Hf3Ti3Ge2Si (P31m), neutral Ti vacancy, 27-atom cell, from the pure elements by r2SCAN+SOC (remark: doubtful: it includes the strain energy of another functional's geometry) => formation enthalpy 3.2 eV
tetragonal Ca-Cu-Zn-Al compound Ca2Cu4Zn3Al (P-4m2, tetragonal), neutral calcium vacancy (V_Ca), relative to the pure elements, supercell of 30 atoms by DFT-r2SCAN => formation enthalpy 3.1 eV
orthorhombic SnSiGe2 (Pmc21, orthorhombic), neutral germanium-on-silicon antisite defect (Ge_Si), relative to the pure elements, supercell of 32 atoms by SevenNet-0 (machine-learned potential) => formation enthalpy 0.0 eV
YSb4Te7 (P-3m1), neutral Sb interstitial, 36-atom cell, from the pure elements by HSE06+D3(BJ) (remark: doubtful: it includes the strain energy of another functional's geometry) => formation enthalpy -0.2 eV
tetragonal Mo-Pt-Ag compound MoPt2Ag (P4/mmm, tetragonal), neutral platinum-on-molybdenum antisite defect (Pt_Mo), relative to the pure elements, supercell of 32 atoms by DFT-PBEsol => formation enthalpy 0.6 eV
monoclinic Zr8C3N5 (Cm, monoclinic), neutral zirconium vacancy (V_Zr) (site 3 of 8), relative to the pure elements, supercell of 48 atoms by DFT-PBEsol => formation enthalpy 5.9 eV
monoclinic Ba2AgB2O6 (C2/m, monoclinic), neutral oxygen vacancy (V_O) (site 1 of 2), relative to the pure elements, supercell of 66 atoms by DFT-r2SCAN => formation enthalpy 3.0 eV
trigonal HfPt4Se9Te (P3m1, trigonal), neutral selenium vacancy (V_Se) (site 6 of 9), relative to the pure elements, supercell of 45 atoms by r2SCAN+D3(BJ)-ATM (remark: doubtful: it includes the strain energy of another functional's geometry) => formation enthalpy 2.1 eV
AgZn4In (F-43m), neutral In-on-Zn antisite, 24-atom cell, from the pure elements by r2SCAN+SOC (remark: doubtful) => formation enthalpy 0.8 eV
tetragonal Sc-Co-Al compound ScCo4Al3 (P4/mmm, tetragonal), neutral aluminum vacancy (V_Al) (site 3 of 3), relative to the pure elements, supercell of 32 atoms by DFT-r2SCAN => formation enthalpy 3.8 eV
rhombohedral RuMn3S6 (ruthenium manganese sulfide) (R-3, rhombohedral), neutral interstitial hydrogen (H_i), relative to the pure elements, supercell of 30 atoms by PET-OMat-S (machine-learned potential) (remark: not the ground state) => formation enthalpy 0.5 eV
monoclinic Mg2Cd3Se3Te2 (Cm, monoclinic), neutral tellurium-on-selenium antisite defect (Te_Se) (site 3 of 3), relative to the pure elements, supercell of 30 atoms by PET-OMat-S+D3(BJ) (machine-learned potential) => formation enthalpy 0.5 eV
Ti3Nb2Al2C3 (R-3m), neutral C vacancy (next to 3 Nb and 3 Ti), 40-atom cell, from the pure elements by DFT-r2SCAN => formation enthalpy 2.3 eV
CaZnIn (P31m), neutral In-on-Zn antisite, 27-atom cell, from the pure elements by DFT-r2SCAN => formation enthalpy -0.5 eV
trigonal Y3NiIn3Si2 (yttrium nickel indium silicide) (P31m, trigonal), neutral yttrium vacancy (V_Y), relative to the pure elements, supercell of 27 atoms by DFT-HSE06 (remark: doubtful: it includes the strain energy of another functional's geometry) => formation enthalpy 2.9 eV
hexagonal TaW2MoSe8 (tantalum tungsten molybdenum selenide) (P-6m2, hexagonal), neutral selenium vacancy (V_Se) (site 2 of 4), relative to the pure elements, supercell of 36 atoms by r2SCAN+rVV10 => formation enthalpy 3.5 eV